Q: What does r2SCAN give for Hf2W2N3 (hafnium tungsten nitride) (space group Imm2, #44) (biaxially strained by -1% in the (010) plane)?
A: The longest distance from W to its first shell of neighbours is 2.295 Å and the strain normal to the (010) plane is 0.482 %.

Task: estimate the r2SCAN result for SnWO5 (space group C2) (+1% uniaxial strain along [010]).
Answer: longest distance from W to its first shell of neighbours 2.116 Å and mean transverse strain -0.283 %